First-principles data

With r2SCAN+rVV10, we obtain for a surface Ga atom (bonded to 4 O, and to F of the adsorbate; 1.8 Å below the adsorbate-free surface's top heavy atom) beside intact adsorbed MoF6 on hydroxyl-covered β-Ga2O3(010) slab with 5.8 terminal and 5.8 bridging OH per nm² of surface (coverage 0.73 per nm²) (remark: at best metastable, as a reacted form is lower; a bond of the surface opens) a shortest bond length Ga-O of 1.84 Å, a longest bond length Ga-O of 2.05 Å and a bond length Ga-F (to the adsorbate) of 2.01 Å.